DFT results

When the F₆MnNi (112̄0) surface (R3̄) (4.9-Å-thick slab) is calculated with DFT (PBEsol), the net spin moment is 0.62 Bohr magnetons per atom. We ran r2SCAN meta-GGA on a V_Rb× center (site 1 of 3) in FrRb₃Te₂ (P4̄m2) (24-atom supercell, elemental reference states) and found that its defect formation energy is 2.67 eV. We ran r2SCAN meta-GGA on the Ag₂Se₃Sn (010) surface (Imm2) (6.3-Å-thick slab) and found that its average distance from each atom to its closest neighbor is 2.544 Å, its extent of the slab's atomic coordinates along the surface normal is 4.428 Å and its minimum distance between any two atoms is 2.498 Å. We ran HSE06 hybrid DFT on GaInO₃ (P6₁) and found that its median ħω of optical transitions is 10.46 eV. When Cu₄InSb (F4̄3m) is calculated with HSE06 hybrid DFT, the calculated E_LUMO − E_HOMO is 0.000 eV. We ran GFN1-xTB (tight binding) on N substituting for O (site 1 of 2) in Ti2O3 (Immm) (1 in 27) and found that its electronic density of states near the Fermi level (within about 0.4 eV) is 1.325 states/eV per atom. When a thin (110)-oriented layer of AlAuTa₂ (t ≈ 8 Å, outermost Al atoms replaced with In) is calculated with HSE06 hybrid DFT, the electron work function is 4.45 eV. When a S_N center in CdCsN₃O₆ (R3) (16.7% S doping) is calculated with mBJ, the calculated width of the largest electronic gap close to EF is 3.543 eV and the calculated E_LUMO − E_HOMO is 3.543 eV.